Computed values

compound & symmetry & functional & r2SCAN resistivity of a square wire of width 8 nm at 300 K [μΩ cm] \\
\hline
Lu2Sc6MgIr9 & R-3 & r2SCAN & 33.4 \\